Computed values

compound	method	result
Σ5(310) Cu boundary containing Nb solute	VASP (PBEsol)	work of separation W_sep 3.75 J m-2; mean solute segregation energy -1.38 eV per solute; grain boundary embrittling potency -1.10 eV per solute; segregation energy of the most weakly bound solute -1.38 eV
SiO₂(1 nm)/HfO₂(2.2 nm)/MoC heterostructure whose capping plane includes 2 Y and whose contact plane includes 3 Ta and 1 Ti atoms	PBE	work of separation W_sep 5.15 J m-2
B-type CoSi₂/Si (1/3 B in plane 2, doping 1.5 × 10²⁰ cm⁻³)	our DFT code (PBE)	work of separation W_sep 2.65 J m-2; penetration of E_F into the bands of the slab 0.071 eV; base-10 logarithm of the contact resistivity to n-type material -7.84 Ω cm²; log₁₀ of the contact resistivity for p-type doping -9.00 Ω cm²
Ti Σ7(213̄0) grain boundary with two Re atoms	VASP (PBEsol)	work of separation W_sep 4.03 J m-2; mean solute segregation energy -1.04 eV per solute